Computed values

According to r2SCAN+rVV10, a gain peak (mostly the O-H stretch of hydrogen-bonded OH bonded to Si) in the infrared difference spectrum (after less before, reacting groups only, field normal to the surface, 20 cm-1 line width) of the step O-HfCl3* + tBuOH → O-HfCl2(OtBu)* + HCl (earlier: HfCl4 binds at O-H and loses Cl as HCl) on hydroxylated (101) face of α-cristobalite SiO2 with 4.9 OH nm⁻² present as single silanols (supercell cross-section 1.6 nm²) (remark: such values missed their lab check in r2SCAN+rVV10; the product may have lower forms) has a harmonic wavenumber of 3319 cm⁻¹.